Calculated properties

We ran r2SCAN+rVV10 on rhombohedral K8AuI4Br3 in R-3m and found that its electrons per atom (filled shells, K 3p) is 6.0, its band centre from the valence band top (filled shells, K 3p) is -12.42 eV, its electrons per atom (filled shells, Au 5d) is 10, its band centre from the valence band top (filled shells, Au 5d) is -0.98 eV, its electrons per atom (filled shells, I 5p) is 5.7 and its band centre from the valence band top (filled shells, I 5p) is -0.77 eV.